## hemimorphite (Zn4Si2O7(OH)2·H2O), (1 0 1)-oriented surface
r2SCAN+rVV10 results
surface energy σ: 0.78 J/m2

## MgZn4S5 (magnesium zinc sulfide) (P3m1, No. 156)
hybrid DFT (HSE06) results
lattice thermal conductivity (LTC) along the highest-LTC direction, HSE06-BTE, 300 K: 22.50 W/m-K

## Tm2RuSn2 intermetallic (C2/m, No. 12)
r2SCAN+rVV10, with independent particles results
thin-film extinction coefficient (k) at λ = 193 nm: 2.15
film n at 193 nm: 1.67

## Y4AlN3 (yttrium aluminum nitride) (P63/mmc, No. 194), (21-30)-oriented surface
DFT (r2SCAN) results
surface energy σ: 1.43 J/m2

## RbAuS (rubidium gold sulfide) (Cmcm, No. 63), (0 1 1)-oriented surface
r2SCAN+rVV10 results
surface energy σ: 0.39 J/m2

## Sc2Mg2Ag (I4/mmm)
DFT (PBEsol) results
intrinsic (phonon-limited) resistivity along the easy transport direction at 300 K: 29.95 μΩ cm
electrical resistivity anisotropy ratio (max/min): 1.33
phonon-limited electrical resistivity at 77 K from the Ziman formula: 6.37 μΩ cm
temperature coefficient of the phonon-limited resistivity at 300 K: 0.351 % per K
electron momentum relaxation time at 300 K (Drude model): 9.5 fs
ħω_p (PBEsol): 3.98 eV

## LuZrGe4 (lutetium zirconium germanide) (Amm2, No. 38), (1 1 0)-oriented surface
DFT (r2SCAN) results
vacuum work function: 4.02 eV

## As2Se5 (Fdd2, No. 43)
r2SCAN+rVV10 results
density: 4.22 g/cm³
formation energy ΔEcp relative to the most competing phases: 56 meV atom⁻¹
cohesive energy: 2.85 eV/atom
experiment: As2Se5 (amorphous, glass): density 4.53 g/cm³